Q: What does r2SCAN give for zirconium copper arsenide (Zr2CuAs4) [P-4m2]?
A: The Zr 4d orbital occupancy per atom is 3.0, the Zr 4d-band center vs. EF (occupied states) is -3.26 eV, the Cu 3d orbital occupancy per atom is 9.7, the Cu 3d-band center vs. EF (occupied states) is -3.63 eV, the As 4s orbital occupancy per atom is 1.6 and the As 4s-band center vs. EF (occupied states) is -11.56 eV.